| compound | space group | functional | remark | result |
|---|---|---|---|---|
| Zn₄CdS₂Te₃ | Cm, monoclinic | r2SCAN | - | hole mass (harmonic mean over directions) 0.370 m_e; highest zone-centre vibration of the computed cell 302.6 cm⁻¹; energy of mixing from Cd5S2Te3 and Zn5S2Te3 in the Imm2 structure -3.237 meV/atom |
| AgCuCdSiSe₄ | I4̄, tetragonal | HLE16 | doubtful | hole mass (harmonic mean over directions) 1.123 m_e |